Simulation summary

According to PBEsol ΔSCF on HSE06 geometries, an O atom (bonded to 2 Si at 1.63 to 1.65 Å with an angle of 121°; 3.4 Å from the defect's centre; 1.8 Å into the Si from the interface) at a Si dangling bond (backed by three Si, a model of the Pb1 centre) (charge 0; spin moment 1 μB; 1.1 Å into the Si from the interface) in a stack of Si(001)–Si$_{4}$O$_{5}$N$_{2}$ interface (remark: atoms' shifts narrowly missed their lab check; one small model of the interface; the mean of any spin-split line; includes this model's interface dipole) has a core-level O 1s binding-energy shift (relative to the mean line inside the amorphous Si4O5N2 without the defect) of -1.45 eV.